- Be4B deposited on InGaP2(001): r2SCAN with HSE06 band edges (remark: this method failed its lab check) n-type Schottky barrier height 0.90 eV, p-type Schottky barrier height 0.83 eV
- crystalline Ir3Cr on amorphous HfO2: r2SCAN (remark: a learned potential made the glass; this method failed its lab check) gate electrode EWF 4.765 eV
- Nb3B4(001) [Immm]/La2O3(0001) [P-3m1] interface: r2SCAN+rVV10 (remark: this method failed a lab check: work of separation) work of interfacial separation 2.27 J m⁻²
- Ta(110) [Im-3m]/Sr2TiO4(001) [I4/mmm] interface: r2SCAN+rVV10 closest atomic contact across the interface 2.00 Å, interfacial dipole energy 3.71 eV